DFT results

Crystal & Symmetry & Case & Theory & Remark & Surface energy [J/m²] \\
\hline
PbTe3 & #129 & (100) facet, slab thickness = 8.9 Å & r²SCAN & doubtful: the reference from which the result counts may be unsound & 0.18 \\
GdScO3 & P21/m & (010) surface, 7.7 Å film & rigid-ion Morse (force field) & - & 1.17 \\
Hf8Si & #139 & (100) facet, slab thickness = 9.3 Å & r²SCAN & - & 2.02 \\
MgPd3Cu2 & #164 & (10-10) facet, slab thickness = 11.1 Å & LDA & doubtful: it includes the strain energy of another functional's geometry & 2.19 \\
Si4C & #166 & (11-20) facet, slab thickness = 5.2 Å & AM05 & doubtful: it includes the strain energy of another functional's geometry & 1.03 \\
TaCu2Al & #123 & (110) facet, slab thickness = 4.0 Å & TM & doubtful: it includes the strain energy of another functional's geometry & 2.14 \\
WVO4 & #109 & (110) facet, slab thickness = 4.7 Å & r²SCAN & - & 1.20 \\
ordered Ga0.75Al0.25As0.5Sb0.5 & #8 & (010) facet, slab thickness = 4.2 Å & SevenNet-l3i5 (machine-learned potential) & - & 0.41 \\
CsTlF2 & C2/m & (001) surface, 10.8 Å film & LDA & doubtful: it includes the strain energy of another functional's geometry & 0.25 \\
In5NP3As & #160 & (11-20) facet, slab thickness = 6.1 Å & PET-OMat-S (machine-learned potential) & - & 0.52 \\
IrCo2Ag & R-3m & (11-20) surface, 6.6 Å film & vdW-DF-cx & doubtful: it includes the strain energy of another functional's geometry & 2.49 \\
CePd2In & P63/mmc & (10-10) surface, 4.0 Å film & r²SCAN & doubtful: it includes the strain energy of another functional's geometry & 1.35 \\
Tl2HSBr & P21/m & (100) surface, 12.0 Å film & r²SCAN+rVV10+SOC & doubtful: it includes the strain energy of another functional's geometry & 0.22 \\
ScNiP & #62 & (100) facet, slab thickness = 6.3 Å & PET-OMat-S (machine-learned potential) & - & 1.83 \\
RhPt5 & #123 & (110) facet, slab thickness = 7.8 Å & PET-MAD-S 1.6 (machine-learned potential) & - & 2.04 \\
ordered Zr0.5Ti0.5Si & #31 & (100) facet, slab thickness = 3.7 Å & LDA & doubtful: it includes the strain energy of another functional's geometry & 2.26 \\